Computed values

compound & space group & system & method & remark & result & experiment \\
\hline
Cs₂RbInI₄ & #10 & sulfur at the iodine position (S_I) (next to 3 Cs, 1 In and 2 Rb), 1 in 16 & DSH & - & calculated HOMO-LUMO gap 2.785 eV; cell spin magnetic moment 1 μB; maximum atom-resolved spin moment 0.326 μB & - \\
(100) CoVO₄ surface & #63 & 8.1 Å film & r²SCAN+rVV10 & doubtful & maximum atom-resolved spin moment 0.575 μB & - \\
Mg₂Sc₃Pd₃ & #193 & lutetium at the scandium position (Lu_Sc), 1 in 12 & GGA-PBEsol & - & D(E) averaged from about 0.4 eV below to about 0.4 eV above EF 0.741 states/eV per atom & - \\
YPtAg & Cmcm & (010) surface, 9.5 Å film & GGA-PBEsol & - & E_surf 1.58 J m-2 & - \\
(100) VRu₄Ge₃ surface & #139 & 10.6 Å film & r²SCAN & - & mean NN distance 2.512 Å; slab thickness between the outermost nuclei 9.088 Å; minimum interatomic distance 2.435 Å & - \\
Mg3La3Ir2Au & P-62m & (10-10) surface, 13.1 Å film & r²SCAN+SOC & - & work function φ 2.33 eV & - \\
IrInO4 & P21/c & N substituting for O (next to 2 In and 1 Ir), 1 in 16 & HSE & - & substitutional energy 3.92 eV & - \\
FeNi₂ & #141 & - & r²SCAN & - & length of lattice vector a 3.520 Å; cell length c 21.27 Å; D_calc 8.733 g/cc; mean NN distance 2.478 Å; minimum interatomic distance 2.473 Å & FeNi2 (awaruite, Pm-3m): density = 8.1 g/cm³ (natural mineral, specific gravity, minor Co, S and SiO2) \\
WMoSi₃C₅ & #160 & germanium at the carbon position (Ge_C) (next to 1 Mo and 3 Si), 1 in 20 & r²SCAN & - & substitutional energy 2.92 eV & - \\
AuAg₄Al & #65 & - & MACE-MPA-0 (machine-learned potential) & - & atomic volume 17.4 Å³/atom & - \\
In4Ga3AlAs8 & Pm & neutral In vacancy (site 3 of 4), 32-atom cell & r²SCAN & - & cell spin magnetic moment 0.926 μB; maximum atom-resolved spin moment 0.333 μB & - \\
CdP₂ & #33 & tin at the phosphorus position (Sn_P) (site 2 of 2), 1 in 16 & SevenNet-0+D3(BJ) (machine-learned potential) & - & substitutional energy 0.76 eV & - \\
Y₂CI₂ & #166 & - & PET-OMAD-S+D3(BJ) (machine-learned potential) & - & G_VRH 26.92 GPa; aggregate Young's modulus Y (VRH) 66.77 GPa; elastic stiffness constant C11 114.8 GPa; elastic stiffness constant C12 25.96 GPa; elastic stiffness constant C13 16.19 GPa; elastic stiffness constant C33 60.29 GPa & - \\
CrRh3 & - & (100) film, about 8 Å thick & MS1 & - & D(E) averaged from about 0.2 eV below to about 0.2 eV above EF 1.278 states/eV per atom; spin polarization around the Fermi energy 29.57 %; maximum atom-resolved spin moment 3.216 μB & - \\
(001) CaAuAl₂ surface & #63 & 14.0 Å film & GGA-PBEsol & - & E_surf 1.44 J m-2 & - \\
CrSnO₂ & #194 & neutral tin vacancy defect (Vac_Sn), 32-atom cell & r²SCAN & doubtful & D(E) averaged from about 0.4 eV below to about 0.4 eV above EF 0.151 states/eV per atom; spin polarization around the Fermi energy 30.32 % & - \\